r²SCAN+rVV10 predicts that Fe_5 cluster on TiN(111) with O at 100% of the next-layer N sites (lowest flat-lying form) (remark: an idealized termination) has a shortest intracluster Fe–Fe distance of 2.32 Å, a d_min(O_surf) of 1.91 Å, a net Bader charge of the cluster of 2.18 e, a net spin magnetization of the cluster by Hirshfeld partitioning of 16.6 μ_B and an energy to detach the cluster from the support with its shape held frozen (positive if bound) of 6.57 eV.
r²SCAN+rVV10 predicts that a 4-atom Fe cluster on Pt(111) (lowest flat-lying form) (remark: includes a change of the slab's own moment) has a shortest intracluster Fe–Fe distance of 2.51 Å, a d_min(Pt_surf) of 2.48 Å, a net Bader charge of the cluster of 2.14 e, a net spin magnetization of the cluster by Hirshfeld partitioning of 13.8 μ_B and an energy to detach the cluster from the support with its shape held frozen (positive if bound) of 12.46 eV.